First-principles data

DFT-r2SCAN gives a Zn atom (neighbours O at 1.91, 1.94, 1.96 and 2.00 Å; H at 1.98 Å; nearest metal Zn at 2.91 Å; 1.98 Å from the defect) at interstitial H (charge 0; as H on metal; nearest metals Zn at 1.8 Å, Zn at 1.8 Å, Zn at 2.0 Å, Zn at 2.6 Å and Ga at 2.8 Å) in amorphous gallium-zinc oxide (1:2 Ga:Zn) (remark: a learned potential made the glass; the structure isn't a minimum in HSE06; this form is never the stable one in HSE06) a local s spin magnetization inside the PAW sphere of -0.007 electrons, an atomic p spin population (PAW sphere) of -0.006 electrons and a spin-up minus spin-down d occupation in the atom's PAW sphere of 0.054 electrons.
r2SCAN+rVV10//rev-vdW-DF2 gives the reaction H2O* → OH* + H* on Si-terminated PtSi(011) (axes b < a < c) (remark: the same calculation in rev-vdW-DF2 missed its lab check) an activation energy (E<sub>a</sub>) relative to the adsorbed reactant state of 0.31 eV and an apparent activation energy relative to the gas-phase reactant of -0.40 eV.
transition-state theory on r2SCAN+rVV10 gives the reaction SiH3CH3(g) → SiH2CH3* + H* (dissociative adsorption) at neighbouring atoms of two dimers in one row (bare Ge and bare Ge) on 2×1 reconstruction of the clean Si(001) surface (2.36 nm² cell) (remark: this method missed its lab check on barriers; a state with two lone dangling bonds may have a lower, spin-polarized form) a base-10 logarithm of the per-site rate (s⁻¹, per free site) of barrier crossing from the gas at 1 Torr and 400 °C of 1.0, a base-10 logarithm of the per-site rate (s⁻¹, per free site) of barrier crossing from the gas at 1 Torr and 600 °C of 1.3, a base-10 logarithm of the per-site rate (s⁻¹, per free site) of barrier crossing from the gas at 1 Torr and 800 °C of 1.5, a base-10 logarithm of the per-site rate (s⁻¹, per free site) of barrier crossing from the gas at 1 Torr and 1000 °C of 1.7, a log10 of the rate constant in s⁻¹ from the adsorbed state at 400 °C of 8.0 and a log10 of the rate constant in s⁻¹ from the adsorbed state at 600 °C of 8.9.
ωB97M-V//r2SCAN+rVV10 gives the reaction Mo(CO)6 → Mo(CO)5* + CO at a full inhibitor layer of butylamine (bound by BuNH2 → C4H11N*; 1.7 per nm²), less one molecule per cell, on non-crystalline Si<sub>3</sub>N<sub>4</sub> with 4.3 surface NH<sub>2</sub> and 4.3 surface NH per square nanometer (1.16 nm² cell) (remark: not checked against measurements; its edge-sharing tetrahedra may be unusually reactive; one patch of a glass that a learned potential made; the slab has a lower form) an E<sub>TS</sub> relative to the separated reactants of 0.51 eV, a reaction barrier from the adsorbed state of 1.18 eV, a TS energy on the inhibited surface relative to that on the uninhibited surface, each at its best site of -0.06 eV, a final-state energy with products adsorbed, relative to reactants at infinite separation of -0.07 eV and a ΔE<sub>rxn</sub> (separated reactants → separated products) of -0.06 eV.
DFT-HSE06 predicts that wurtzite Al0.75Sc0.25N with Be on 6.25% of the cation sites and compensating vacancies on 2.08% of the N sites (stress-free, one quasi-random Al33Sc12Be3N47 cell) has a κ<sub>⊥</sub> (static, perpendicular to c, fixed strain) of 9.30 and an ε<sub>∥</sub>(0) for E ∥ c at fixed strain of 11.61.
DFT-r2SCAN predicts that a stack of amorphous HfO2 between TaN(001) electrodes (interface 2) (remark: one small model of the interface; the same calculation in HSE06 failed its lab check) has an n-type Schottky barrier height (metal Fermi level to oxide CBM) of 0.78 eV.
ωB97X-D3(BJ) predicts that gaseous SnF4(C2H4)⁻ (doublet, anion of: (ethylene)tetrafluorotin) has a zero-point vibrational energy (ZPVE) of 1.598 eV.
rev-vdW-DF2//r2SCAN+rVV10 gives the etch step *WO2 + *Cl → WO2Cl(g) (the W is an adatom, and takes Cl from the terrace) on W(110) with 5.3×10¹⁴ Cl/cm² on its terrace (1.13 nm² cell) (remark: not checked against measurements) a ΔE‡ of 0.80 eV and a reverse activation energy from the adsorbed products of 0.55 eV.
r2SCAN+rVV10 gives the reaction Mo(CO)6 → Mo(CO)5* + CO at a full inhibitor layer of butanoic acid (bound by nPrCOOH + OH* → C4H7O2* + H2O; 4.5 per nm²) on a-Al<sub>2</sub>O<sub>3</sub> (7.2 OH/nm²) (1.11 nm² cell) (remark: not checked against measurements; a surface atom is drawn up, over an unknown barrier; from a constrained structure, not a true saddle; one patch of a glass that a learned potential made; the slab has a lower form) an E<sub>TS</sub> relative to the separated reactants of 4.42 eV and a reaction barrier from the adsorbed state of 4.93 eV.
harmonic transition-state theory on optB88-vdW//rev-vdW-DF2 predicts that the decomposition of the BO adsorbate to B and O adatoms on mixed Al/Ir-terminated IrAl(110) (remark: the same calculation in rev-vdW-DF2 missed its lab check on barriers) has a base-10 logarithm of the forward reaction rate constant in s⁻¹ at 200 °C of -6.5, a base-10 logarithm of the forward reaction rate constant in s⁻¹ at 300 °C of -3.1, a base-10 logarithm of the forward reaction rate constant in s⁻¹ at 400 °C of -0.8 and a log10(k<sub>rev</sub>/s⁻¹) at 300 °C, per site at unit coverages of 5.6.
RPBE ΔSCF on r2SCAN+rVV10 geometries gives an F atom (bonded to W) of intact adsorbed WF6 on bare Mo(110) (coverage 0.89 per nm²) (remark: not checked against measurements; partly dissociated, with a bond stretched by over 18%; at best metastable, as a reacted form is lower) a ΔBE(F 1s) vs. F bonded to W in WF<sub>6</sub>(g) (adsorbate-free surface work function Φ added) of -5.17 eV.
r2SCAN-D4//ωB97X-D3(BJ) predicts that the gas-phase ion-pair formation e⁻ + Li(MeCp) → Li⁺ + MeCp⁻ + e⁻ (remark: not checked against measurements) has a 0 K thermochemical threshold energy of 7.17 eV.
rev-vdW-DF2 predicts that Br in place of one Ni atom 0.2 Å below the Al/Ni-terminated NiAl(110) surface (Br relaxes off the site) (remark: this method missed its lab check on pure metals) has a ΔE<sub>sub</sub> for μ(Br) = E(HBr gas) − ½ E(H<sub>2</sub> gas) and μ(Ni) = E(FM solid Ni) of -0.63 eV and a segregation energy relative to the equivalent site 4.2 Å below the surface (negative if this site is favored) of -5.36 eV.
CCSD(T)//ωB97X-D3(BJ) gives BCl<sub>2</sub>(OSiH<sub>3</sub>) → BCl(OSiH<sub>3</sub>) + Cl (gas phase) (remark: not checked against measurements) a bond dissociation energy at 0 K of 5.10 eV.
RPBE//rev-vdW-DF2 gives the decomposition CHOH* → COH* + H* over Ni-terminated δ-Ni<sub>2</sub>Si(100), indexed with b < a < c (remark: not checked against measurements) an energy change of the surface reaction, each species adsorbed on its own of 0.36 eV.
dielectric-dependent range-separated hybrid r2SCAN predicts that a single Fe atom adsorbed on a suspended 2H-MoS<sub>2</sub> monolayer (remark: such values missed their lab check) has an ε(2+/+) − E<sub>v</sub> of -0.28 eV, an E<sub>c</sub> − ε(2+/+) of 3.03 eV, a Fermi-level position of the +2/+1 charge-state transition, with the vacuum level as zero of -6.94 eV, an ε(+/0) − E<sub>v</sub> of 1.77 eV, an E<sub>c</sub> − ε(+/0) of 0.98 eV and a Fermi-level position of the +1/0 charge-state transition, with the vacuum level as zero of -4.89 eV.
DFT-r2SCAN predicts that an In atom (neighbours O at 2.01, 2.05, 2.10, 2.15, 2.40 and 2.63 Å; nearest metal Ga at 2.94 Å; 3.39 Å from the defect) at interstitial H (charge +1; as a hydroxyl; nearest metals Zn at 2.4 Å, Ga at 2.5 Å, In at 2.6 Å, In at 2.9 Å and Ga at 3.0 Å) in amorphous In-Ga-Zn-O (In:Ga:Zn = 3:2:1) (remark: such values missed their lab check, which had only other elements; a learned potential made the glass) has a ¹¹⁵In quadrupolar coupling constant C_Q of -295 MHz and a η<sub>Q</sub> of 0.34.
HSE06+rVV10 on r2SCAN+rVV10 geometries predicts that single V adatom on a free-standing h-BN monolayer containing a single B vacancy (remark: the same calculation in r2SCAN+rVV10 missed its lab check) has a binding energy at the most stable site, relative to the free atom (positive = bound) of 10.46 eV, an energy at the penetration transition state, referenced to the free atom of -9.26 eV, a relative energy of the deepest site (zero: adatom on pristine sheet) of -9.91 eV and an energy of the penetration transition state referenced to the adatom on the pristine sheet of -8.71 eV.
HSE06-D3(BJ)//r2SCAN+rVV10 gives the reaction O-H* + AlEt3 → O-AlEt2* + C2H6 (first ligand exchange) on a-HfO<sub>2</sub> with 6.7 OH/nm² (1.19 nm² cell) (remark: not checked against measurements; one patch of a glass that a learned potential made) an adsorption energy of the reactant before it reacts (negative values mean binding) of -2.14 eV, a ΔE<sub>rxn</sub> from the separated reactants to the separated products of -3.36 eV, an energy of the separated products relative to the separated reactants, at the best site found of -3.61 eV, an E<sub>rxn</sub> with the gaseous product still adsorbed, relative to the separated reactants of -3.76 eV and a desorption energy E<sub>des</sub> (gaseous product) of 0.40 eV.
RPBE//r2SCAN+rVV10 gives the reaction O-H* + Hf(NEtMe)4 → O-Hf(NEtMe)3* + HNEtMe (first ligand exchange) on Ge(100)-(2×1) with one OH and one H per dimer, all OH on the same side of the dimer row (1.28 nm² cell) (remark: not checked against measurements; crowded by its periodic images) an adsorption energy of the reactant before it reacts (negative values mean binding) of 0.76 eV.
PBE0-D3(BJ)//ωB97X-D3(BJ) gives InH<sub>3</sub>(OH<sub>2</sub>) → InH<sub>2</sub>(OH<sub>2</sub>) + H (gas phase) (remark: not checked against measurements) a bond dissociation energy at 0 K of 2.98 eV.
DFT-HSE06 gives In substituting for Hf near the a-HfO<sub>2</sub>/a-InGaZn<sub>4</sub>O<sub>7</sub> interface (0.7 Å into the amorphous HfO2 from interface 1, at a site bonded to 5 O) (remark: one site in one model) a total spin magnetization in charge state 0 of 1 Bohr magnetons, a minimum bond length at the In atom (In–O bond), charge state 0 of 2.045 Å, an IAO atomic charge of In for the defect in charge state 0 of 1.13 e and a highest Hirshfeld atomic spin density, on O, q = 0 of 0.66 Bohr magnetons.
DFT-r2SCAN gives N on O's site in amorphous In-Ga-Zn oxide (In:Ga:Zn = 5:1:3) (at an O site originally bonded to In at 2.07 Å, Zn at 2.15 Å, In at 2.23 Å, In at 2.34 Å, Fermi level at the conduction band minimum, against ½N2 and ½O2) (remark: a learned potential made the glass; not checked against measurements, and a related check on crystals missed; one site in one model; may include the glass's own relaxation; in a larger cell the conduction band may take its electrons) a formation energy in charge state +1 of 5.12 eV.
optB88-vdW//rev-vdW-DF2 gives N<sub>2</sub>H<sub>4</sub>* → NH<sub>2</sub>NH* + H* on Ru(10-11) (remark: not checked against measurements) an energy change of the surface reaction, each species adsorbed on its own of -0.81 eV.
HISS predicts that an As dangling bond (backed by one As, one Ga and one In) with added OH near the interface of Al2O3 on As-terminated In0.5Ga0.5As(001) (0.9 Å into the In0.5Ga0.5As from interface 1, the upper As-terminated (001) face of In0.5Ga0.5As against Al2O3) (remark: one site in one model; the carrier is trapped on other atoms nearby; the site was built around H, so may be tight; a lower structure may be missing; the passivant doesn't stay bonded at the defect; the defect moves or rebonds away from this site; not checked against measurements) has a binding energy (positive if bound) relative to a free OH radical (Fermi level at the VBM of In0.5Ga0.5As) of 3.59 eV.
r2SCAN (VASP) predicts that Zr on Ga's site at the antiphase boundary on (110) in GaAs (F-43m) (after sliding sideways from the ideal structure, charge +1, relative to its site in the bulk) (remark: not checked against measurements) has a site energy at 0.9 Å from the fault center with 1 Ga and 3 As neighbors of 0.564 eV, a relative energy of the site adjacent to 4 arsenic atoms at a distance of 3.0 Å from the middle of the fault of -0.074 eV, a relative energy of the site adjacent to 4 arsenic atoms at a distance of 5.0 Å from the middle of the fault of -0.027 eV and a relative energy of the site adjacent to 4 arsenic atoms at a distance of 7.0 Å from the middle of the fault of -0.017 eV.
r2SCAN-D4//ωB97X-D3(BJ) predicts that SOCl → SCl + O (gas phase) (remark: not checked against measurements) has a bond dissociation energy at 0 K of 5.03 eV.
r2SCAN+rVV10 gives an anatase cell of 8 TiO<sub>2</sub> units with 3 of its titanium atoms replaced by silicon (one quasi-random cell, stress-free, space group P2) (remark: not checked against measurements) an ECoN(Ti) of 5.9, a maximum titanium offset with respect to its site in the ideal structure of 0.07 Å and a maximum oxygen offset with respect to its site in the ideal structure of 0.18 Å.
B2GP-PLYP-D3(BJ)//ωB97X-D3(BJ) gives gaseous GeH3(vinyl) (name: vinylgermane) (remark: not checked against measurements) an ionization energy without geometry relaxation of 10.22 eV and an adiabatic ionization energy (AIE) of 9.61 eV.
a collision-limit estimate on ωB97M(2)//PBE0-D3(BJ) predicts that the gas-phase reaction GeMeF3 → GeF3 + Me (remark: not checked against measurements) has a common logarithm of an upper bound on the high-pressure-limit rate constant in s⁻¹ at 200 °C of -21.9, a common logarithm of an upper bound on the high-pressure-limit rate constant in s⁻¹ at 300 °C of -14.9 and a common logarithm of an upper bound on the high-pressure-limit rate constant in s⁻¹ at 400 °C of -10.0.
CCSD(T)//ωB97X-D3(BJ) gives CF<sub>3</sub>CH<sub>2</sub>CF<sub>3</sub> → CF<sub>3</sub>CHCF<sub>3</sub> + H (gas phase) (parent molecule: 1,1,1,3,3,3-hexafluoropropane) (remark: not checked against measurements) a bond dissociation energy at 0 K of 4.51 eV.
DFT-r2SCAN gives Al-site P at the Σ11 (113) symmetric grain boundary ([1-10] tilt axis) of L12-type Al<sub>3</sub>Sc (most stable site, one solute atom per 1.11 nm²) a shortest P-Sc distance from the solute of 2.69 Å, a shortest P-Al distance from the solute of 2.78 Å, a net Bader charge of the P solute of -1.88 e and a P solute Voronoi volume of 16.8 Å3.